MgZr2TaN4 (space group P2/m, monoclinic)
functional: r²SCAN
Zr 4d PDOS at E_F (states/eV/Zr atom): 0.50
Ta 5d PDOS at E_F (states/eV/Ta atom): 0.59
N 2p PDOS at E_F (states/eV/N atom): 0.10

YMgGa3 (space group I-4m2, tetragonal)
functional: r²SCAN
Y 4d PDOS at E_F (states/eV/Y atom): 1.00
Ga 4s PDOS at E_F (states/eV/Ga atom): 0.13
Ga 4p PDOS at E_F (states/eV/Ga atom): 0.28